Simulation summary

ferroelectric LiTaO3, substitutional hydrogen on the oxygen site by r2SCAN -> distance between H and its nearest neighbor Ta in the 0 charge state 1.97 Å, Δr(H) from the lattice site, q = 0 0.06 Å